DFT results

Compound & Symmetry & Case & Theory & Result \\
\hline
Hf2TiCrN4 & P2/m & +3% biaxial strain in the (100) plane, other dimensions held & DFT-PBE & average nearest-neighbor distance ⟨dNN⟩ 2.219 Å; minimum first-shell distance around Hf 2.244 Å; distance from hafnium to the furthest atom in its first coordination sphere 2.258 Å \\
TaNbSe₈ & P422 & +2.4% (001) biaxial strain, out-of-plane dimension fixed & DFT-PBE & average nearest-neighbor distance ⟨dNN⟩ 2.647 Å; minimum first-shell distance around Se 2.634 Å; distance from selenium to the furthest atom in its first coordination sphere 2.705 Å \\
Sn₃Si₅ & P3m1 & with the lattice vectors of Ge₃Si₅ & DFT-PBE & average nearest-neighbor distance ⟨dNN⟩ 2.357 Å; Sn-site bond length averaged over the 4 nearest neighbours 2.554 Å \\
hcp Zn & P63/mmc & +2% uniaxial strain along [0001], other dimensions held & DFT-PBEsol & average nearest-neighbor distance ⟨dNN⟩ 2.609 Å; minimum first-shell distance around Zn 2.609 Å; distance from zinc to the furthest atom in its first coordination sphere 2.873 Å \\